Calculated properties

According to r2SCAN with HSE06 band edges, a Li dopant on a Zr site (LiZr) in t-zirconium dioxide (best-case growth conditions for incorporation, μ_Li = -2.75 eV and μ_Zr = -8.96 eV with the elemental standard states as zero) (remark: not checked against measurements) has a formation energy at the VBM for charge state +2 of 1.95 eV, a formation energy at the VBM for charge state +1 of 3.52 eV, a formation energy at the VBM for charge state 0 of 4.67 eV, a formation energy at the VBM for charge state -1 of 5.74 eV, a formation energy at the VBM for charge state -2 of 7.95 eV and a formation energy at the VBM for charge state -3 of 9.12 eV.

At the rev-vdW-DF2//r2SCAN+rVV10 level, MoO2Cl2 adsorbed on a full inhibitor layer of trimethoxy(propyl)silane (bound by Si(nPr)(OMe)3 → SiC5H13O2* + CH2O* + ½ H2; 2.0 per nm²) on Mo(110) (clean surface) (surface cell area 1.54 nm²) (remark: not checked against measurements; it binds more strongly between the inhibitors; the adsorbed precursor is ionized, so this holds only at about one per cell) shows an adsorption energy of the intact molecule, negative when bound of -0.94 eV.

At the transition-state theory on optB88-vdW//r2SCAN+rVV10 level, H2 adsorbed on a full inhibitor layer of hexafluoroacetylacetone (enol) (bound by Hhfac → C5HO2F6* + ½ H2; 2.5 per nm²) on Ru(0001) (clean surface) (1.57 nm² slab cell, gas phase at 10 Pa) (remark: r2SCAN+rVV10 missed its lab check on layers' densities and losses; the adsorbed molecule has a nearly broken bond) shows a log10 θeq of the intact molecule at 250 °C, neglecting reactions of -8.9.

According to rev-vdW-DF2, the band of the O-H stretch of weakly hydrogen-bonded OH bonded to two Al (one mode per cell) at the reacting site after the step O-H* + HfI4 → O-HfI3* + HI on hydroxylated α-Al2O3(0001) surface with 15.3 bridging OH groups per nm² (1.4 nm² surface cell) (remark: such values missed their lab check in r2SCAN+rVV10; the product may have lower forms) has a harmonic vibrational wavenumber ν̃ of 3606 cm-1.